{"compound": "tetragonal Ti3Se2", "space_group": "I4/mmm", "method": "BEEF-vdW", "energy of formation [eV/atom]": -0.9}
{"compound": "monoclinic Sn2ZrCaO7", "space_group": "C2", "method": "rigid-ion Morse (force field)", "remark": "without LO-TO splitting", "top optical phonon [cm-1]": 887}
{"compound": "orthorhombic MgCd5S4Se2", "space_group": "Pmm2", "method": "DFT (PBEsol)", "hole mass (harmonic mean over directions) [m_e]": 0.296, "shear modulus (Hill average) [GPa]": 16.76, "Young's modulus (Hill average) [GPa]": 45.79, "Poisson's ratio (Hill average)": 0.366, "longitudinal speed of sound in a polycrystal [km/s]": 4.092}
{"compound": "K2SiCl6", "space_group": "Fm-3m", "method": "DFT (PBEsol)", "mean electron mass [m_e]": 0.53}
{"compound": "cubic TiSeTe", "space_group": "F-43m", "method": "PET-OMAD-S (machine-learned potential)", "longitudinal speed of sound in a polycrystal [km/s]": 3.388, "transverse speed of sound in a polycrystal [km/s]": 1.685, "elastic Debye temperature [K]": 196.0}
{"compound": "orthorhombic GaRu3NbTi", "space_group": "Amm2", "system": "+1.5% uniaxial strain along [001]", "method": "HSE06 hybrid DFT", "theoretical band gap [eV]": 0.0}
{"compound": "rhombohedral SrBaKRbI6", "space_group": "R3", "method": "MS-PBEl", "theoretical smallest direct gap [eV]": 4.838}
{"compound": "Sc6In2O", "space_group": "Fm-3m", "method": "r2SCAN meta-GGA", "Poisson's ratio (Hill average)": 0.276, "longitudinal speed of sound in a polycrystal [km/s]": 5.417, "transverse speed of sound in a polycrystal [km/s]": 3.014, "elastic Debye temperature [K]": 367.1}